DFT results

Task: estimate the scalar-relativistic CCSD(T) result for an isolated system of one neutral oxygen atom and one neutral lanthanum atom (pair energy minus the sum of the isolated-atom energies, lowest state found) (remark: not checked against measurements).
Answer: interaction potential at an internuclear distance of 0.8 Å 184.3 eV, interaction potential at an internuclear distance of 0.9 Å 107.4 eV, interaction potential at an internuclear distance of 1 Å 59.58 eV, interaction potential at an internuclear distance of 1.1 Å 31.09 eV, interaction potential at an internuclear distance of 1.2 Å 14.31 eV and interaction potential at an internuclear distance of 1.3 Å 4.469 eV